Simulation summary

crystal  space group  case  theory  distance between Li and its nearest neighbor As in the +1 charge state [angstrom]
ordered Ga0.875Al0.125As  F-43m  Li interstitial defect (Li_i), atomically ordered alloy  DD-RSH-CAM  2.48